Q: What does ωB97X-D3(BJ) give for the prereaction complex for gas-phase formation of Ta(PH2)Cl4 and HCl from TaCl5 and PH3 by protonolysis (total electron spin 0)?
A: The scissile Ta–Cl bond distance is 2.32 angstrom, the Ta-Cl MBO (bond broken on reaction) is 1.12, the scissile H–P bond distance is 1.41 angstrom, the H-P MBO (bond broken on reaction) is 0.95, the Ta-P bond distance (bond that forms during the reaction) is 2.66 angstrom and the bond order (Mayer) of the Ta–P bond formed on going from reactants to products is 0.59.